Simulation summary

According to DFT (PBEsol), ScMn3S4 in Pm-3m, no. 221 (remark: not the ground state) has a bulk modulus B_0 of 71 GPa.
At the PET-OMat-S (machine-learned potential) level, cadmium on the silver site (Cd_Ag) in Ag2HgSnSe2Te2 in C2, no. 5 (1 in 8) shows a ΔE_sub of -0.61 eV.
At the HISS level, the (100) SnGe5 surface in Cmc2_1, no. 36 (12.3 Å film, hydrogen-capped) shows a conduction band minimum below the vacuum level of 3.19 eV.
According to DFT (PBEsol), W16Ge4GaSi27 in I4mm, no. 107 has an average DOS within approximately ±0.4 eV of the Fermi level of 0.175 states/eV per atom.
According to DFT (PBEsol), IrRh3Co4Al8 in P4/mmm, no. 123 has a net magnetic moment μ of 0.03 μB per atom.
According to DFT (r2SCAN), Bi substituting for Zr in Y5Zr3N8 in R-3m (1 in 6) has a unit-cell parameter a of 6.779 Å, a cell length c of 16.61 Å, a mean dopant-site bond length (CN = 6) of 2.472 Å and a volume change per atom of 2.264 %.
At the rMS-RPBEl level, CrMnRuSb in F-43m, no. 216 shows an average DOS within approximately ±0.4 eV of the Fermi level of 0.581 states/eV per atom, a spin polarisation in the vicinity of the Fermi level of 25.81 % and a highest spin magnetic moment among all atomic sites of 3.891 μB.
At the DFT (r2SCAN) level, SrCa2Zn3 in P4/mmm, no. 123 shows a unit-cell parameter a of 3.734 Å, a cell length c of 11.17 Å, a calculated density of 3.882 g cm⁻³, a nearest-neighbor distance averaged over all atoms of 3.190 Å and a shortest interatomic distance of 3.147 Å.
At the DFT (r2SCAN) level, gallium on the germanium site (Ga_Ge) (site 2 of 3) in ZrMn6Ge6 in P6/mmm, no. 191 (5.56% Ga) shows an average DOS within approximately ±0.4 eV of the Fermi level of 0.362 states/eV per atom, a spin polarisation in the vicinity of the Fermi level of 4.33 %, a net spin magnetic moment per cell of 38.18 μB and a highest spin magnetic moment among all atomic sites of 2.371 μB.
At the DFT (r2SCAN) level, the (001) Sr2CrN3 surface in P-1, no. 2 (18.1 Å film) shows an ionisation energy of 3.30 eV.
At the DFT (r2SCAN) level, the (101) HfTi3Mn2 surface in P4/mmm, no. 123 (8.6 Å film) (remark: doubtful) shows a nearest-neighbor distance averaged over all atoms of 2.580 Å, a distance between the top and bottom atomic planes of the slab of 8.080 Å and a shortest interatomic distance of 2.397 Å.
At the WC level, the (010) NbRuP surface in Pnma, no. 62 (7.4 Å film) shows a WF of 4.23 eV.
According to PET-MAD-S 1.6 (machine-learned potential), Pd2P in Cmc2_1, no. 36 has a heat of formation of -0.44 eV per atom.
At the HSEsol level, the (100) SrCoNiP2 surface in I-4m2, no. 119 (7.6 Å film) (remark: doubtful: it includes the strain energy of another functional's geometry) shows a surface energy of 1.26 J/m2.
According to DFT (r2SCAN), the (111) Rb2TaCl6 surface in Fm-3m, no. 225 (23.0 Å film) has a nearest-neighbor distance averaged over all atoms of 2.654 Å, a distance between the top and bottom atomic planes of the slab of 20.27 Å and a shortest interatomic distance of 2.401 Å.
According to PBEsol+DMFT, the neutral xenon interstitial (Xe_i) in HfMoO4 in I4_1/amd, no. 141 (24-atom cell) has a largest persistent d-electron local moment in the paramagnet of 1.722 μB and a max. d-shell μ_inst of 2.117 μB.
According to DFT (PBEsol), the neutral boron interstitial (B_i) in WMo2C3 in P-62m, no. 189 (36-atom cell) has an average DOS within approximately ±0.4 eV of the Fermi level of 0.164 states/eV per atom.
According to hybrid DFT (HSE06), In3AlN3P in P3m1, no. 156 has an average DOS within approximately ±0.4 eV of the Fermi level of 0.059 states/eV per atom.
According to optB86b-vdW, the (010) YB2C surface in Pbam, no. 55 (3.4 Å film) has an average DOS within approximately ±0.2 eV of the Fermi level of 0.492 states/eV per atom.
At the DFT (PBEsol) level, copper on the palladium site (Cu_Pd) in Y2PdGa in P2_1/m, no. 11 (1 in 8) shows an average DOS within approximately ±0.4 eV of the Fermi level of 0.683 states/eV per atom.
According to DFT (PBEsol), gold on the palladium site (Au_Pd) (8-fold site) in BaPd5 in P6/mmm, no. 191 (1 in 30) has a ΔE_sub of -0.39 eV.
At the hybrid DFT (HSE06) level, the (100) Zr2TiGa2 surface in P4/mbm, no. 127 (10.5 Å film) (remark: doubtful: it includes the strain energy of another functional's geometry) shows a surface energy of 2.20 J/m2.
According to hybrid DFT (HSE06), a neutral Cu interstitial in Sr4PbO5 in I4 (30-atom cell) has a maximum host-atom displacement of 1.060 Å.
According to PET-OMAD-S (machine-learned potential), Y5CuGa4 in P4/mmm, no. 123 has a volume per atom of 21.6 Å3/atom.